Simulation summary

r2SCAN predicts that ZrAl3-type MnPd$_3$ has a magnetic moment of 1.26 μ_B/atom.
HSE06 gives orthorhombic ZnSiN$_2$ (+1.5% shear, axes [001] and [100]) a computed band gap of 4.82 eV.
HSE06 gives Ag2AlInO4 (P2/m) a density of 6.810 g cm⁻³, a mean NN distance of 2.002 angstrom, an a-axis lattice constant of 5.400 angstrom, a length of lattice vector b of 3.080 angstrom, a c-axis lattice parameter of 6.453 angstrom and a ∠(a, c) of the conventional cell of 106.7 deg.
LAK gives tetragonal SrCrF$_4$ (I4/mcm, No. 140) (NSP calculation) (remark: doubtful: it includes the strain energy of another functional's geometry) a total energy with respect to the ferromagnetically initialized calculation of 4657 meV per Cr atom.
RPA@r2SCAN predicts that C40 TaSi2 (P6422) has a formation energy from the elements of -0.44 eV atom⁻¹. As measured, it has a formation enthalpy of -119.3 kJ/mol (hexagonal).
optB88-vdW gives LT-TiPtGe an average volume per atom of 18.1 Å³ per atom.
PBEsol predicts that tetragonal NiTa$_3$Nb$_2$Ru$_6$ (P4mm, No. 99) has a density of electronic states g(E) within roughly 0.4 eV on either side of the Fermi level of 1.012 states/eV per atom, a G$_{VRH}$ of 64.06 GPa, an E$_{Hill}$ of 177.2 GPa, a C11 of 329.2 GPa, a C12 of 233.7 GPa and a C13 of 229.0 GPa.
r2SCAN+rVV10 gives monoclinic PbGe$_3$Se$_6$ (Pm, No. 6) (+6.75% shear, axes [100] and [010]) (remark: doubtful) an elastic strain energy of 8.331 meV atom⁻¹.